Formula, Symmetry, Theory, Energy of formation [eV/atom], measured
Ti3W2Re3, Immm, r2SCAN meta-GGA, -0.38, -
LiZn3Ga, Cmcm, r²SCAN+rVV10, -0.13, -
Th2Ni7, R-3m, r2SCAN meta-GGA, -0.38, -
Li3Ni5O10, P1, r²SCAN+U, -1.26, -
Na23Ba6Ag, Fm-3m, r2SCAN meta-GGA, -0.04, -
Ag7CdCr8Hf8S32, Fmm2, r2SCAN meta-GGA, -1.20, -
ErTaSi, P4/nmm, GGA-PBEsol, -0.64, -
Heusler Ru2NbAl, -, r2SCAN meta-GGA, -0.75, -
Y27SiB53, P-6m2, r2SCAN meta-GGA, -0.63, -
ilmenite-type NaNbO3, R-3, DFT-LDA, -2.79, "NaNbO3 (rhombic, Pbcm): formation enthalpy -1325 kJ/mol (298 K)"
Cs2Ba2(CO3)3, I2_13, r²SCAN+rVV10, -2.29, -
SrNi4As2, P42/mnm, r²SCAN+rVV10, -0.45, -
RbCu2VS4, Ama2, r²SCAN+rVV10, -0.98, -
Hg8Cd7MoTe8S8, P1, r²SCAN+rVV10, -0.31, -
CrIr5, C2/m, r2SCAN meta-GGA, -0.12, -
Ag2SiO3, P2_12_12_1, r²SCANh, -1.60, -